Calculated properties

[r2SCAN ΔSCF on r2SCAN+rVV10 geometries] clean NiSi(010) slab (Miller indices referred to the Pnma cell with b shortest), surface Ni atom (bonded to 4 Si, and to Cl of the adsorbate; 0.2 Å above the adsorbate-free surface's top heavy atom) beside reacted SiMeCl3 (split into CH3Cl2Si (on Ni and Si) and Cl (on Si)), surface coverage 0.89 nm⁻² (remark: its lab check passed, but had no case like this; the thin slab distorts; the surface is metastable, as it has a lower form; its calibration, in a metal, may not carry over; other products may be lower): Fermi-referenced Ni 2p3/2 XPS binding energy calibrated to a single measured peak = 852.85 eV
[PBEsol ΔSCF on r2SCAN+rVV10 geometries] pristine NiAl(110), surface Ni atom (bonded to 6 Al and 4 Ni, and to C of the adsorbate; level with the adsorbate-free surface's top heavy atom; one of 2 alike) beside intact adsorbed Cr(CO)6, surface coverage 1.08 nm⁻² (remark: its lab check passed, but had no case like this; at best metastable, as a reacted form is lower): Fermi-referenced Ni 2p3/2 XPS binding energy calibrated to a single measured peak = 853.49 eV, Ni 2p3/2 binding energy shift relative to the substrate peak = 0.62 eV